unsupported 6-cation-layer ZrO2 (001) slab cleaved from the monoclinic P21/c phase, 27 Å² surface cell, 2 H2O added to each of the top and bottom faces by HSE06 on r2SCAN+rVV10 geometries (remark: the same calculation in r2SCAN+rVV10 missed its lab check) => surface energy (mean of both faces, relative to the crystal and free H2O at 0 K) 0.02 J/m², energy change from the bare film (per H2O taken up, negative if favorable) -1.219 eV